crystal, symmetry, case, functional, result, measured
Bi2Sb2F15, #1, -, HSE06, volume 17.5 Å³ per atom, -
Sr4Ag3As3I2, #160, -, PBEsol, shear modulus 15 GPa; Young's modulus 38 GPa, -
CsRuIrGeAs, #44, -, r2SCAN, shear modulus 27 GPa; Young's modulus 66 GPa, -
Ba6Mo5O20(BO3), #2, -, r2SCAN+U, theoretical band gap 1.35 eV, -
Nb3N2, I4/mmm, -, r2SCAN, shear modulus 111 GPa; Young's modulus 294 GPa, -
Ba9Fe3N10, #176, -, r2SCAN, formation energy -0.71 eV per atom, -
Ba3Pb6Te2Se7, #162, -, r2SCAN+rVV10, formation energy -1.18 eV per atom, -
SrRh, #221, -, r2SCAN, magnetic moment 0.00 μB per atom, -
AgBi2Te4, R-3m, -, r2SCAN+rVV10, formation energy -0.17 eV per atom, -
Sc2Co3Si, P63/mmc, (10-11) surface, r2SCAN, surface energy 2.05 J/m², -
Tl2YSb4O12Cl, R-3, -, r2SCAN+rVV10, volume 15.9 Å³ per atom, -
betaII-Li3VO4, -, gap: G0W0, G0W0 from r2SCAN, "theoretical least direct gap by G0W0, before the exciton 7.06 eV", -
Li2PaCl6, P-31c, -, HSE06, theoretical least direct gap 3.39 eV; theoretical band gap with spin-orbit coupling 3.17 eV, -
CoOsSiP7, #7, "(010) facet, no spin", r2SCAN, work function 5.20 eV, -
Ti10Nb2Mo4N15, #139, -, r2SCAN, formation energy -1.49 eV per atom, -
2H-VSe2, -, -, rev-vdW-DF2, formation energy -0.72 eV per atom, -
Cs3ReO5, #152, -, HSE06, magnetic moment 0.00 μB per atom, -
CsScTe3, #63, -, r2SCAN+rVV10, shear modulus 6 GPa; Young's modulus 15 GPa, -
Na18MnV5Cl36, P2, -, HSE06, volume 26.1 Å³ per atom, -
Zr5Pt2Cu3In3Sn2, #5, -, r2SCAN+rVV10, density 8.76 g/cm³; cohesive energy 5.27 eV/atom, -
LaSiC6, #59, (001) facet, r2SCAN+D4, work function 3.47 eV, -
CaYAlO4, Cmc21, -, HSE06, theoretical band gap 5.62 eV, -
Nb4W2AuHg, #51, -, r2SCAN, magnetic moment 0.00 μB per atom, -
Be11RhSe12, #5, -, r2SCANh, theoretical least direct gap 0.53 eV; density 4.38 g/cm³; energy above competing phases 358 meV/atom, -
orthorhombic SiSe2, -, -, r2SCAN+rVV10, density 3.67 g/cm³; energy above competing phases 14 meV/atom; cohesive energy 3.89 eV/atom, density 3.65 g/cm³; SiSe2 (phase not stated): cohesive energy 3.61 eV per atom (heats of formation)
BeS, #9, -, r2SCAN, formation energy -1.15 eV per atom, "BeS (zincblende, F-43m): formation enthalpy -56 kcal/mol (298.15 K, solution calorimetry)"
Sc4Te5Se, #12, -, r2SCAN+rVV10, elongation of the equilibrium shape 1.15; flatness of the equilibrium shape 1.05; share of the equilibrium shape on its main form of face 30 %; mean surface energy of the equilibrium shape 0.47 J/m²; formation energy of a 5 nm particle -1.330 eV per atom; sphericity of the equilibrium shape 0.90, -
PaCo5H2, Cmmm, -, r2SCAN, shear modulus 57 GPa; Young's modulus 154 GPa, -
Mg3Zn5Pt4O16, #35, -, r2SCAN, volume 11.1 Å³ per atom, -
Ta8Mo4AsSe23, #1, (1-20) facet, r2SCAN, adsorption energy of H by r2SCAN -0.34 eV, -
Ni2Pd4Zn5Sb2, #166, -, r2SCAN, density 8.76 g/cm³; energy above competing phases 68 meV/atom; cohesive energy 3.33 eV/atom; states at Fermi level 0.31 per eV per atom, -
Ta7Ni18Pd3, #11, -, r2SCAN, formation energy -0.33 eV per atom, -